non-crystalline In<sub>2</sub>O<sub>3</sub>, H atom (of a hydroxyl; nearest O at 0.978 and 2.04 Å; its O has In at 2.19 Å (which has 5 O), In at 2.25 Å (5 O), In at 2.54 Å (6 O)) at interstitial H (charge +1; as a hydroxyl; nearest metals In at 2.6 Å, In at 2.6 Å, In at 2.6 Å, In at 3.1 Å and In at 3.5 Å)
functional: r2SCAN meta-GGA
remark: such values missed their lab check, which had only other elements; a learned potential made the glass
²H quadrupole coupling constant C_Q: 0.261 MHz
η<sub>Q</sub>: 0.07

model SiOCH: methylated a-SiO<sub>2</sub>, 2.8 Si-CH<sub>3</sub> nm⁻², 1.4 OH nm⁻², reaction O-H* + CoCp(CO)2 → O-Co(CO)2* + CpH (CoCp(CO)2 = dicarbonyl(cyclopentadienyl)cobalt), A = 1.45 nm² per cell
functional: ωB97M-V//r²SCAN+rVV10
remark: not checked against measurements; a structure isn't fully relaxed; one patch of a glass that a learned potential made; the slab may have a lower form
reaction energy from the separated reactants to the separated products: 1.47 eV
desorption energy E<sub>des</sub> of the gas-phase product: 0.82 eV

SiMe4 adsorbed on Ru(0001), with a full layer of H in fcc hollows, coverage 0.99 per nm², intact
functional: vdW-DF2
remark: not checked against measurements
E<sub>slab</sub>+ads − E<sub>slab</sub> − E<sub>ads</sub>,free: -0.35 eV

an extra Al atom in amorphous Ta40W35Si25, relaxed from the largest voids, mean over sites
functional: PBEsol on r²SCAN geometries
remark: the same calculation in r2SCAN missed its lab check; a learned potential made the glass; some hops end in hardly any well; other atoms move most in some hops; some hops don't start from their lowest state; the glass settled further at some sites; single hops understate the barrier to diffusion
minimum single-hop barrier: 1.21 eV
solution energy at the saddle point of the lowest-barrier hop, relative to bulk Al: 1.77 eV

the gas-phase dissociative ionization e⁻ + LuCl3 → LuCl2⁺ + Cl + 2 e⁻
functional: r²SCAN-D4//ωB97X-D3(BJ)
remark: not checked against measurements
thermochemical reaction threshold ΔE(0 K): 12.19 eV

the reaction CCCHCC* → CHCC* + C2* on Sc/Si-terminated ScSi(010) (axes c < a < b)
functional: rev-vdW-DF2
remark: this method missed its lab check
transition-state energy relative to the adsorbed reactant: 1.14 eV

dissociation of adsorbed cyclo[C(CHCH)CHCHCHCHCH] into cyclo[C(CHC)CHCHCHCHCH]* and H* on Mo(111)
functional: rev-vdW-DF2
remark: not checked against measurements
reaction energy E<sub>rxn</sub>, non-interacting separate adsorbates: -0.57 eV

amorphous InGaZnO<sub>4</sub> slab with an areal density of 6.9 OH per nm², etch step *In + *OH + HBr(g) → *In-Br + H2O(g) (HBr turning OH into H2O, with its Br going to In), surface area of 1.16 nm² per cell
functional: rev-vdW-DF2//r²SCAN+rVV10
remark: not checked against measurements; one patch of a glass that a learned potential made; the surface is metastable, as it has a lower form
adsorption energy before reaction (negative if bound): -0.42 eV
reaction energy from the separated reactants to the separated products: -1.16 eV
E(adsorbed products) − E(separated reactants): -1.52 eV
desorption energy of the product molecule: 0.36 eV

Si, hafnium interstitial (Hf<sub>i</sub>), charge +1, spin 3/2, about Td symmetry, nucleus: Si with 4 Si at 2.34 to 2.46 Å and 1 Hf at 2.80 Å, 2.8 Å from the atom with the most spin, mean of 6 alike
functional: r²SCAN on HSE06 geometries
remark: the isotropic part lacks core polarization
²⁹Si isotropic hf coupling (A<sub>xx</sub> + A<sub>yy</sub> + A<sub>zz</sub>)/3: -2.44 MHz
²⁹Si dipolar hyperfine coupling T (A∥ = a<sub>iso</sub> + 2T): -4.12 MHz

the Σ3 (771)/(113)[1-10] asymmetric tilt grain boundary in fcc Cu
functional: r2SCAN meta-GGA
largest interstitial site radius, taken to the nearest atomic centre rather than the atom's surface: 1.90 angstrom

second transition state in the aqueous cleavage of the Ge-N bond of Ge(OH)3-NHGeH3 (a cluster model of germanium oxynitride) by F⁻, 3 further explicit waters, etchant at 1 mol/L, associative path; at this point: H transfer
functional: B3LYP-D4/C-PCM
Ge–N(leaving group) distance: 1.958 angstrom
magnitude of the imaginary frequency ν‡: 1053 cm-1

zinc blende SiGe, defect pair of a carbon substitutional on silicon and a missing silicon atom (CSi–VSi), chemically ordered alloy, total spin moment of 1 μ_B in the -1 charge state and 0 μ_B in the -2 charge state
functional: HISS
remark: the spin is unsure; the same atoms are lower as another defect; a lower electronic state was found; such values missed their lab check
Franck–Condon relaxation energy in charge state -1 after a vertical transition from charge state -2: 0.21 eV
electron–phonon coupling strength (Huang–Rhys factor) in charge state -1, from the geometry of charge state -2: 19
effective phonon frequency ħΩ for charge state -1 in the -1/-2 configuration coordinate diagram: 11 meV
Franck–Condon relaxation energy in charge state -2 after a vertical transition from charge state -1: 0.27 eV
electron–phonon coupling strength (Huang–Rhys factor) in charge state -2, from the geometry of charge state -1: 21
effective phonon frequency ħΩ for charge state -2 in the -1/-2 configuration coordinate diagram: 13 meV